At the r2SCAN level, rhombohedral MgTi2Pd4Zn (space group R-3m, #166) shows a titanium 3d occupation number per atom of 2.8, a Ti 3d-band center vs. EF (occupied states) of -2.28 eV, a palladium 4d occupation number per atom of 9.3, a Pd 4d-band center vs. EF (occupied states) of -3.73 eV, a zinc 3d occupation number per atom of 10 and a Zn 3d-band center vs. EF (occupied states) of -7.34 eV. According to r2SCAN+U, monoclinic CuPtWO6 (space group Pc, #7) has an average Bader charge of Cu of 1.33 e, an average Bader charge of Pt of 1.76 e, an average Bader charge of W of 3.18 e and an average Bader charge of O of -1.05 e. According to r2SCAN, tetragonal BaCrCuAs2 (space group I-4m2, #119) has a Js of 0.32 T and a spin polarization at EF of 100 %. According to r2SCAN, tetragonal LiCeF5 (space group I41/a, #88) has an average Bader charge of Li of 0.92 e, an average Bader charge of Ce of 2.71 e and an average Bader charge of F of -0.73 e. According to r2SCAN, orthorhombic CaPd2Bi (space group Pmmn, #59) has a closest Pd–Bi contact distance of 2.84 Å and a closest Ca–Pd contact distance of 2.88 Å. According to r2SCAN, hexagonal Ni2SbTe (space group P-6m2, #187) has a wavelength of the reflectance dip of 440 nm and a reflectivity at the dip wavelength of 36 %. At the r2SCAN+rVV10 level, PbMgCdCl6 (space group P-31c) shows a calculated minimum direct band gap of 4.32 eV and a calculated band gap in the presence of spin-orbit coupling of 3.51 eV. At the r2SCAN level, tetragonal MgAu6Sn (space group P4/mmm, #123) shows a C11 of 139 GPa, a C12 of 115 GPa, a C13 of 108 GPa, a C33 of 120 GPa, a C44 of 5.4 GPa and a C66 of 20.6 GPa.